DFT results

Crystal & Case & Method & Result \\
\hline
the transition state of the gas-phase ligand exchange PtF6 + SiH2Cl2 → PtClF5 + SiH2ClF & triplet path, step 2 of 2 & ωB97X-D3(BJ) & r(Pt–F) of the scissile bond 2.55 Å; bond order (Mayer) of the Pt–F bond broken on going from reactants to products 0.10; r(Si–Cl) of the scissile bond 4.46 Å; bond order (Mayer) of the Si–Cl bond broken on going from reactants to products 0.00; r_Pt–Cl (bond formed during the reaction) 2.99 Å; Mayer bond order (MBO) of the Pt–Cl bond created during the reaction 0.20 \\
the gas-phase ligand exchange PtF6 + Al(CH3)2Cl → PtClF5 + Al(CH3)2F & - & ωB97X-D3(BJ) & first reactant's reacting Pt–F bond length 1.82 Å; Mayer bond order (MBO) of the reactive Pt–F bond in the first reactant 0.93; Pt Hirshfeld charge (first reactant) 1.05 e; Al–Cl interatomic distance for the bond undergoing reaction in the second reactant 2.11 Å; Mayer bond order of the reacting Al-Cl bond in the second reactant 1.14; Al Hirshfeld charge (reactant 2) 0.58 e \\